DFT results

Within PBEsol, the (001) surface of HfZr₂N₃ [I4/mmm, no. 139] (13.8 Å thick film) is found to have a near-Fermi-level density of states (DOS, window half-width ≈ 0.2 eV) of 0.321 states/eV per atom.

Within LDA, a thin film exposing the (110) face of tantalum (Ta) (around 14 angstroms thick, outermost tantalum swapped out for titanium) is found to have a near-Fermi-level density of states (DOS, window half-width ≈ 0.2 eV) of 1.847 states/eV per atom and a maximum local spin moment of 0.004 Bohr magnetons.